{"formula": "K₂Ru₄As₃P", "sg": "Amm2", "xc": "SevenNet-l3i5 (machine-learned potential)", "lowest optical phonon at the zone centre (negative if imaginary) [cm⁻¹]": 71.35}
{"formula": "Lu₂Ni₃MnGe₄", "sg": "P4̄m2", "xc": "PBEsol", "volume [Å³ per atom]": 15.2}